Q: What does PBEsol+SOC give for ZrCo₃B (Pm3̄m) (constrained to the ZrRh₃B lattice)?
A: The density of states within about 0.2 eV of the Fermi energy is 0.456 states/eV per atom and the highest spin magnetic moment among all atomic sites is 0.001 Bohr magnetons.

Q: What does vdW-DF2 give for ScHfZr₃ (Cm)?
A: The density of states within about 0.2 eV of the Fermi energy is 1.599 states/eV per atom.